First-principles data

Compound & Theory & Remark & Result \\
\hline
P63/mmc Dy(0001) on R-3m LaCuO2(01-12) & r2SCAN+rVV10 with HSE06 band edges & this method failed a lab check: a barrier's change between two metals on one substrate; 4f levels left out & n-type Schottky barrier height 0.99 eV; p-type Schottky barrier height 2.83 eV \\
copper dialuminide (110) deposited on calcium hydride iodide (001) & r2SCAN+rVV10 & this method failed a lab check: work of separation & work of separation (WoS) 0.26 J/m^2 \\
cubic lead titanate (100) on top of strontium oxide (100) & r2SCAN+rVV10 with HSE06 band edges & - & barrier height for holes going from the film to the substrate 0.18 eV; barrier height for electrons going from the substrate to the film -1.89 eV \\
AlO$_{0.33}$N$_{0.78}$/4H-SiC stack & dielectric-dependent PBE0 & a learned potential made the glass & calculated insulator bandgap E$_g$ 4.364 eV \\
I-42d MgGeAs2(110) on I4/m Ga2Te5(101) & r2SCAN+rVV10 & - & work of separation (WoS) 0.89 J/m^2; d$_{min}$ (film–substrate) 2.39 Å; interfacial dipole energy 0.19 eV \\
interface between silver (111) and orthorhombic perovskite-structured lanthanum scandate (001) & r2SCAN+rVV10 with HSE06 band edges & - & n-type Schottky barrier height 2.78 eV \\
Fm-3m LaSe(100) on Pnma BeAl2O4(100) & r2SCAN+rVV10 & this method failed a lab check: work of separation & work of separation (WoS) 1.75 J/m^2 \\
iridium monosilicide/silicon (100) Schottky contact, with Cl segregated at the interface & r2SCAN with HSE06 band edges & this method failed its lab check & n-type Schottky barrier height 0.40 eV; p-type Schottky barrier height 0.72 eV \\
PtIn2 on diamond(001) & r2SCAN meta-GGA & - & γ$_{int}$ 4.75 J/m^2 \\
F-43m AlSb(110) on I-42d CdSnAs2(110) & r2SCAN+rVV10 with HSE06 band edges & not checked against measurements & barrier height for holes going from the film to the substrate 0.10 eV; barrier height for electrons going from the substrate to the film 1.46 eV \\
TiW (111) [bcc (111)] deposited on yttrium fluorosulfide (0001) & r2SCAN+rVV10 & - & d$_{min}$ (film–substrate) 1.94 Å; interfacial dipole energy -1.01 eV \\
bismuth oxide (010) deposited on antimony telluride (0001) & r2SCAN+rVV10 & - & work of separation (WoS) 0.27 J/m^2; d$_{min}$ (film–substrate) 3.14 Å; interfacial dipole energy -0.13 eV \\
gallium oxide/InGaAs$_2$ stack & r2SCAN meta-GGA & a learned potential made the glass; this method failed its lab check & insulator density 4.987 g/cm3; optical permittivity of the dielectric 3.396 \\
YAl$_{0.5}$Sc$_{0.5}$O$_3$/K$_{0.5}$Na$_{0.5}$TaO$_3$ heterojunction on SrTiO$_3$(001) & a dielectric-dependent hybrid+SOC & this method failed a lab check: barrier for electrons & barrier height for electrons going from the first layer to the second layer -2.832 eV \\
V$_3$Ir/Ga$_2$AsP (110) Schottky contact & r2SCAN meta-GGA & - & γ$_{int}$ 1.34 J/m^2 \\
lanthanum oxyorthosilicate (010) deposited on CaZnF$_4$ (101) & r2SCAN+rVV10 & - & work of separation (WoS) 1.24 J/m^2; d$_{min}$ (film–substrate) 1.97 Å; interfacial dipole energy -0.75 eV \\